Computed values

Compound & Symmetry & Case & Method & Remark & Result \\
\hline
PbB2SnO6 & R-3 & - & DFT-r2SCAN & - & wavenumber of the lowest-lying optical phonon at the Brillouin zone centre (negative if imaginary) 83.09 1/cm; average ε_∞ 3.697; directionally averaged long-wavelength refractive index 1.923; double refraction (n_e − n_o) -0.087 \\
Ga5AlN6 & P31m & - & PET-OMat-S+D3(BJ) (machine-learned potential) & - & lattice thermal conductivity at 300 K, averaged over x, y and z 126.7 W/m·K; lattice thermal conductivity κ_⊥ (normal to c) at 300 K 125.5 W/m·K; κ_L along the c axis at 300 K 129.1 W/m·K; mean κ_lat of the monoisotopic crystal at T = 300 K 137.0 W/m·K \\
Cd5ZnTe2S2Se2 & Cm & - & DFT-HSE06 & - & computed band-gap energy 1.3 eV \\
RbLiZnF6 & P312 & - & WC & without LO-TO splitting & top zone-centre optical mode 446 1/cm \\
CdIn2SiO6 & R3 & - & MVS & doubtful & hole effective mass (harmonic mean over directions) 1.605 m₀ \\
Cu3Sn4 & C2/m & - & DFT-HSE06 & - & wavenumber of the lowest-lying optical phonon at the Brillouin zone centre (negative if imaginary) 59.07 1/cm \\
NaBiSTe & R3m & - & DFT-HSE06 & - & computed band-gap energy 2.0 eV \\
TaRh2Ru & P4/mmm & - & DFT-PBEsol & - & wavenumber of the lowest-lying optical phonon at the Brillouin zone centre (negative if imaginary) 135.1 1/cm; ab-plane electron-phonon resistivity at 300 K 11.45 μΩ cm; phonon-limited resistivity along the c axis at 300 K 9.402 μΩ cm; electron-phonon coupling parameter 0.414; 300 K electron mean free path 8.680 nm \\
CaSn2S3 & P-3m1 & - & DFT-r2SCAN & - & E_f -1.1 eV atom⁻¹ \\
CsScS2 & P63/mmc & -1.5% uniaxial strain along [1-100] & DFT-HSE06 & - & average volume per atom 26 A^3/atom \\
VPt3Zn2 & P4/mmm & - & HSEsol & - & C33 307.6 GPa; C44 108.1 GPa; Poisson's ratio from the Hill-averaged bulk and shear moduli 0.313; polycrystalline longitudinal sound velocity 4.825 km s⁻¹; transverse sound velocity v_t of the polycrystalline aggregate 2.518 km s⁻¹; Debye characteristic temperature from elastic data 349.9 K \\
CaNiSi & P4/nmm & - & DFT-r2SCAN & - & average volume per atom 18 A^3/atom \\
YCo2BSi & I4mm & - & DFT (LDA) & - & E_f -0.7 eV atom⁻¹ \\
Mg6ZnGa & Pm-3 & - & PET-OMAD-S (machine-learned potential) & without LO-TO splitting & top zone-centre optical mode 388 1/cm \\
RuCo2Ag & P3m1 & - & DFT-HSE06 & doubtful: it includes the strain energy of another functional's geometry & E_f 0.2 eV atom⁻¹ \\
HfSnS2Se2 & P-3m1 & - & PET-MAD-S 1.6+D3(BJ) (machine-learned potential) & - & K_0 41 GPa \\
B2CTe & I-42d & - & PET-OMat-S (machine-learned potential) & - & C44 148.9 GPa; Poisson's ratio from the Hill-averaged bulk and shear moduli 0.191; polycrystalline longitudinal sound velocity 7.591 km s⁻¹; transverse sound velocity v_t of the polycrystalline aggregate 4.690 km s⁻¹; Debye characteristic temperature from elastic data 680.6 K \\
MgGeN2 & P6_3/mmc & - & DFT-HSE06 & - & electron band mass 0.22 m₀ \\
HfZr2S2Se4 & P3m1 & - & HSE06+D3(BJ) & - & computed minimum direct band gap 1.622 eV; hole effective mass (harmonic mean over directions) 0.275 m₀ \\
Mo2VSi6 & C222 & - & PET-OMat-S (machine-learned potential) & - & G_H 140.2 GPa; modulus of elasticity (Hill average) 338.4 GPa; Poisson's ratio from the Hill-averaged bulk and shear moduli 0.207; polycrystalline longitudinal sound velocity 8.149 km s⁻¹; transverse sound velocity v_t of the polycrystalline aggregate 4.955 km s⁻¹; Debye characteristic temperature from elastic data 688.1 K \\
Rb2CuAuO4 & Amm2 & - & MACE-MPA-0+D3(BJ) (machine-learned potential) & - & average volume per atom 21 A^3/atom \\
YZn2Al2 & I4/mmm & - & DFT (LDA) & - & average volume per atom 17 A^3/atom \\
Ag2In2SSe3 & C2 & - & HISS & - & computed band-gap energy 1.6 eV \\
ordered V2In0.5Ga0.5 & C2/m & - & DFT-HSE06 & - & average volume per atom 15 A^3/atom \\
Zn4LaCd & P4/mmm & - & DFT-r2SCAN & - & D_calc 7.413 g/cm³; mean nearest-neighbor separation 2.792 angstrom; unit-cell edge length a 3.326 angstrom; unit-cell edge length c 10.38 angstrom; average distance from the Zn site to its 13 nearest neighbors 3.033 angstrom \\
TaW4 & I4/mmm & - & DFT (LDA) & - & density of states within about 0.2 eV of the Fermi energy 0.327 states/eV per atom \\
YRu2GeP & I4mm & - & AM05 & - & density of states within about 0.2 eV of the Fermi energy 0.348 states/eV per atom \\
Li4IClBr2 & I-4 & - & DFT (LDA) & - & computed minimum direct band gap 4.535 eV \\
Mo2C & P-31m & - & DFT-r2SCAN & - & density of states within about 0.2 eV of the Fermi energy 0.623 states/eV per atom \\
B5N4P & Imm2 & - & PET-OMAD-S (machine-learned potential) & without LO-TO splitting & top zone-centre optical mode 1098 1/cm \\
Cd2MnCl6 & P-31m & - & rVV10 & - & electron band mass 0.49 m₀ \\
VCr3B2 & Fmm2 & +1.6% uniaxial strain along [001], other dimensions held & DFT-r2SCAN & without LO-TO splitting & top zone-centre optical mode 680 1/cm \\